Computed values

1. silicon interstitial in amorphous Ta4N5, relaxed from the largest voids, mean over sites: PBEsol on r²SCAN geometries (remark: the same calculation in r2SCAN missed its lab check; a learned potential made the glass; the glass settled further at some sites; single hops understate the barrier to diffusion) lowest hopping barrier (single jump) 0.92 eV, E_sol(TS) of the lowest-barrier hop, ref. bulk Si 1.15 eV
2. niobium interstitial in amorphous TaN, relaxed from the largest voids, mean over sites: DFT (r2SCAN) (remark: this method missed its lab check; a learned potential made the glass; other atoms move most in some hops; single hops understate the barrier to diffusion) lowest hopping barrier (single jump) 2.30 eV, E_sol(TS) of the lowest-barrier hop, ref. bulk Nb 2.55 eV
3. boron interstitial in amorphous Ta36Si14N50, relaxed from the largest voids, mean over sites: PBEsol on r²SCAN geometries (remark: the same calculation in r2SCAN missed its lab check; a learned potential made the glass; the glass settled further at some sites; single hops understate the barrier to diffusion) lowest hopping barrier (single jump) 1.36 eV, E_sol(TS) of the lowest-barrier hop, ref. bulk B 1.13 eV
4. sodium interstitial in amorphous TaC, relaxed from the largest voids, mean over sites: PBEsol on r²SCAN geometries (remark: the same calculation in r2SCAN missed its lab check; a learned potential made the glass; the glass settled further at some sites; single hops understate the barrier to diffusion) lowest hopping barrier (single jump) 2.21 eV, E_sol(TS) of the lowest-barrier hop, ref. bulk Na 2.73 eV
5. silver interstitial in amorphous Ti35Al15N50, relaxed from the largest voids, mean over sites: DFT (r2SCAN) (remark: this method missed its lab check; a learned potential made the glass; single hops understate the barrier to diffusion) lowest hopping barrier (single jump) 1.61 eV, E_sol(TS) of the lowest-barrier hop, ref. bulk Ag 3.48 eV
6. phosphorus interstitial in amorphous W2N, relaxed from the largest voids, mean over sites: DFT (r2SCAN) (remark: this method missed its lab check; a learned potential made the glass; some hops end in hardly any well; the glass settled further at some sites; single hops understate the barrier to diffusion) lowest hopping barrier (single jump) 1.81 eV, E_sol(TS) of the lowest-barrier hop, ref. bulk P 1.01 eV
7. zinc interstitial in amorphous Ta4N5, relaxed from the largest voids, mean over sites: PBEsol on r²SCAN geometries (remark: the same calculation in r2SCAN missed its lab check; a learned potential made the glass; the glass settled further at some sites; single hops understate the barrier to diffusion) lowest hopping barrier (single jump) 0.91 eV, E_sol(TS) of the lowest-barrier hop, ref. bulk Zn 1.77 eV
8. an extra P atom in amorphous TiN, relaxed from the largest voids, mean over sites: RPBE on r²SCAN geometries (remark: the same calculation in r2SCAN missed its lab check; a learned potential made the glass; some hops don't start from their lowest state; single hops understate the barrier to diffusion) lowest hopping barrier (single jump) 1.65 eV, E_sol(TS) of the lowest-barrier hop, ref. bulk P 1.41 eV
9. iridium interstitial in amorphous Hf41Si11N48, relaxed from the largest voids, mean over sites: DFT (r2SCAN) (remark: this method missed its lab check; a learned potential made the glass; single hops understate the barrier to diffusion) lowest hopping barrier (single jump) 2.03 eV, E_sol(TS) of the lowest-barrier hop, ref. bulk Ir 1.27 eV
10. magnesium interstitial in amorphous Ta50Si20N30, relaxed from the largest voids, mean over sites: DFT (r2SCAN) (remark: this method missed its lab check; a learned potential made the glass; other atoms move most in some hops; single hops understate the barrier to diffusion) lowest hopping barrier (single jump) 1.44 eV, E_sol(TS) of the lowest-barrier hop, ref. bulk Mg 2.24 eV
11. lanthanum interstitial in amorphous Ti37Al27C36, relaxed from the largest voids, mean over sites: RPBE on r²SCAN geometries (remark: the same calculation in r2SCAN missed its lab check; a learned potential made the glass; single hops understate the barrier to diffusion) lowest hopping barrier (single jump) 1.68 eV, E_sol(TS) of the lowest-barrier hop, ref. bulk La 2.07 eV
12. iridium interstitial in amorphous TiN, relaxed from the largest voids, mean over sites: PBEsol on r²SCAN geometries (remark: the same calculation in r2SCAN missed its lab check; a learned potential made the glass; single hops understate the barrier to diffusion) lowest hopping barrier (single jump) 2.37 eV, E_sol(TS) of the lowest-barrier hop, ref. bulk Ir 3.18 eV
13. iridium interstitial in amorphous Ni50Zr50, relaxed from the largest voids, mean over sites: DFT (r2SCAN) (remark: this method missed its lab check; a learned potential made the glass; single hops understate the barrier to diffusion) lowest hopping barrier (single jump) 0.93 eV
14. phosphorus interstitial in amorphous Ti37Al27C36, relaxed from the largest voids, mean over sites: PBEsol on r²SCAN geometries (remark: the same calculation in r2SCAN missed its lab check; a learned potential made the glass; single hops understate the barrier to diffusion) lowest hopping barrier (single jump) 1.09 eV, E_sol(TS) of the lowest-barrier hop, ref. bulk P 0.32 eV
15. yttrium interstitial in amorphous Ta2N, relaxed from the largest voids, mean over sites: RPBE on r²SCAN geometries (remark: the same calculation in r2SCAN missed its lab check; a learned potential made the glass; other atoms move most in some hops; some hops don't start from their lowest state; the glass settled further at some sites; single hops understate the barrier to diffusion) lowest hopping barrier (single jump) 2.39 eV, E_sol(TS) of the lowest-barrier hop, ref. bulk Y 2.66 eV
16. gold interstitial in amorphous WN, relaxed from the largest voids, mean over sites: DFT (r2SCAN) (remark: this method missed its lab check; a learned potential made the glass; the glass settled further at some sites; some hops end in hardly any well; single hops understate the barrier to diffusion) lowest hopping barrier (single jump) 1.70 eV, E_sol(TS) of the lowest-barrier hop, ref. bulk Au 2.91 eV
17. yttrium interstitial in amorphous TaN, relaxed from the largest voids, mean over sites: PBEsol on r²SCAN geometries (remark: the same calculation in r2SCAN missed its lab check; a learned potential made the glass; single hops understate the barrier to diffusion) lowest hopping barrier (single jump) 2.87 eV, E_sol(TS) of the lowest-barrier hop, ref. bulk Y 1.35 eV
18. copper interstitial in amorphous W4N, relaxed from the largest voids, mean over sites: PBEsol on r²SCAN geometries (remark: the same calculation in r2SCAN missed its lab check; a learned potential made the glass; the glass settled further at some sites; single hops understate the barrier to diffusion) lowest hopping barrier (single jump) 1.59 eV, E_sol(TS) of the lowest-barrier hop, ref. bulk Cu 2.68 eV
19. an extra La atom in amorphous TiN, relaxed from the largest voids, mean over sites: PBEsol on r²SCAN geometries (remark: the same calculation in r2SCAN missed its lab check; a learned potential made the glass; single hops understate the barrier to diffusion) lowest hopping barrier (single jump) 2.25 eV, E_sol(TS) of the lowest-barrier hop, ref. bulk La 2.29 eV
20. an extra Ga atom in amorphous Ta36Si14N50, relaxed from the largest voids, mean over sites: PBEsol on r²SCAN geometries (remark: the same calculation in r2SCAN missed its lab check; a learned potential made the glass; the glass settled further at some sites; single hops understate the barrier to diffusion) lowest hopping barrier (single jump) 1.50 eV, E_sol(TS) of the lowest-barrier hop, ref. bulk Ga 2.02 eV
21. an extra Rh atom in amorphous Cu50Zr50, relaxed from the largest voids, mean over sites: RPBE on r²SCAN geometries (remark: the same calculation in r2SCAN missed its lab check; a learned potential made the glass; other atoms move most in some hops; single hops understate the barrier to diffusion) lowest hopping barrier (single jump) 0.71 eV
22. lanthanum interstitial in amorphous Ta36Si14N50, relaxed from the largest voids, mean over sites: DFT (r2SCAN) (remark: this method missed its lab check; a learned potential made the glass; other atoms move most in some hops; the glass settled further at some sites; single hops understate the barrier to diffusion) lowest hopping barrier (single jump) 3.43 eV, E_sol(TS) of the lowest-barrier hop, ref. bulk La 1.94 eV
23. an extra Ta atom in amorphous TiN, relaxed from the largest voids, mean over sites: DFT (r2SCAN) (remark: this method missed its lab check; a learned potential made the glass; a lower path may be missing; single hops understate the barrier to diffusion) lowest hopping barrier (single jump) 2.08 eV, E_sol(TS) of the lowest-barrier hop, ref. bulk Ta 1.99 eV
24. palladium interstitial in amorphous Ta50Si20N30, relaxed from the largest voids, mean over sites: DFT (r2SCAN) (remark: this method missed its lab check; a learned potential made the glass; the glass settled further at some sites; single hops understate the barrier to diffusion) lowest hopping barrier (single jump) 1.56 eV, E_sol(TS) of the lowest-barrier hop, ref. bulk Pd 1.37 eV
25. copper interstitial in amorphous Ta50N32O18, relaxed from the largest voids, mean over sites: RPBE on r²SCAN geometries (remark: the same calculation in r2SCAN missed its lab check; a learned potential made the glass; the glass settled further at some sites; single hops understate the barrier to diffusion) lowest hopping barrier (single jump) 0.75 eV, E_sol(TS) of the lowest-barrier hop, ref. bulk Cu 2.04 eV
26. palladium interstitial in amorphous TiN, relaxed from the largest voids, mean over sites: RPBE on r²SCAN geometries (remark: the same calculation in r2SCAN missed its lab check; a learned potential made the glass; the glass settled further at some sites; single hops understate the barrier to diffusion) lowest hopping barrier (single jump) 1.98 eV, E_sol(TS) of the lowest-barrier hop, ref. bulk Pd 2.23 eV
27. titanium interstitial in amorphous Ta50N32O18, relaxed from the largest voids, mean over sites: PBEsol on r²SCAN geometries (remark: the same calculation in r2SCAN missed its lab check; a learned potential made the glass; single hops understate the barrier to diffusion) lowest hopping barrier (single jump) 1.20 eV, E_sol(TS) of the lowest-barrier hop, ref. bulk Ti -0.24 eV
28. an extra Pd atom in amorphous Ta4N5, relaxed from the largest voids, mean over sites: RPBE on r²SCAN geometries (remark: the same calculation in r2SCAN missed its lab check; a learned potential made the glass; other atoms move most in some hops; the glass settled further at some sites; single hops understate the barrier to diffusion) lowest hopping barrier (single jump) 1.29 eV, E_sol(TS) of the lowest-barrier hop, ref. bulk Pd 1.97 eV
29. gold interstitial in amorphous Ta36Si14N50, relaxed from the largest voids, mean over sites: PBEsol on r²SCAN geometries (remark: the same calculation in r2SCAN missed its lab check; a learned potential made the glass; the glass settled further at some sites; other atoms move most in some hops; single hops understate the barrier to diffusion) lowest hopping barrier (single jump) 1.24 eV, E_sol(TS) of the lowest-barrier hop, ref. bulk Au 2.15 eV
30. an extra La atom in amorphous WN, relaxed from the largest voids, mean over sites: PBEsol on r²SCAN geometries (remark: the same calculation in r2SCAN missed its lab check; a learned potential made the glass; a lower path may be missing; other atoms move most in some hops; some hops end in hardly any well; single hops understate the barrier to diffusion) lowest hopping barrier (single jump) 2.94 eV, E_sol(TS) of the lowest-barrier hop, ref. bulk La 1.13 eV
31. vanadium interstitial in amorphous TiN, relaxed from the largest voids, mean over sites: PBEsol on r²SCAN geometries (remark: the same calculation in r2SCAN missed its lab check; a learned potential made the glass; the electronic state varies in some hops; single hops understate the barrier to diffusion) lowest hopping barrier (single jump) 1.91 eV, E_sol(TS) of the lowest-barrier hop, ref. bulk V 1.27 eV
32. an extra Rh atom in amorphous Ru46W28N26, relaxed from the largest voids, mean over sites: PBEsol on r²SCAN geometries (remark: the same calculation in r2SCAN missed its lab check; a learned potential made the glass; the glass settled further at some sites; single hops understate the barrier to diffusion) lowest hopping barrier (single jump) 1.35 eV, E_sol(TS) of the lowest-barrier hop, ref. bulk Rh 1.82 eV